Computed values

crystal, space group, method, ΔEf [eV/atom]
rhombohedral Mg2Sc2Cu3, R-3m, GGA-PBEsol, -0.1